Computed values

Q: What does DD-PBE0 on HSE06 geometries give for In on Si's site next to In on Si's site in diamond cubic Si [Fd-3m] (charge -1, spin 1/2, about D3d symmetry, nucleus: Si with 3 Si at 2.33 to 2.34 Å and 1 In at 2.51 Å, 2.51 Å from the atom with the most spin, mean of 6 alike)?
A: The Voronoi spin population of the atom is 0.031 electrons.